First-principles data

Q: What does PET-OMat-S (machine-learned potential) give for La₃Bi₆SbAs₂ in C2/m (remark: doubtful: it relaxed to a cell whose proportions differ from the given one's by over 8%)?
A: The lowest Γ-point phonon frequency excluding acoustic modes (imaginary reported as negative) is 17.40 1/cm.

Q: What does MACE-MPA-0 (machine-learned potential) give for Rb2CuBi in Cmcm?
A: The formation energy is -0.20 eV atom⁻¹.